Calculated properties

a-InGaZnO4 (cooling rate 270 K/ps), O atom (bonded to 3 Ga; 3.54 Å from the defect) at an O vacancy holding two H (charge +2; as one H on metal and a hydroxyl; the missing O was bonded to 2 Ga and 1 Zn; nearest metals Ga at 1.8 Å, Zn at 1.9 Å, Ga at 2.4 Å, In at 2.8 Å and Zn at 3.6 Å)
functional: HSE06 on r2SCAN geometries
remark: such values missed their lab check; a learned potential made the glass; includes a lasting rearrangement of the glass
quadrupole coupling C_Q of ¹⁷O: 6.01 MHz

H/Si(001)-(2×1) with ε∥ = −1.5%, reaction Ge2H6(g) + H* → GeH3* + GeH4(g) (exchange with a surface group; the molecule's Ge atom gives one of its own H atoms to the leaving group, and takes the surface's) at a surface Si atom, surface cell area 2.29 nm²
functional: r2SCAN+rVV10
length of the new Ge-Si bond in the product: 2.38 Å
length of the new Ge-H bond in the product: 1.53 Å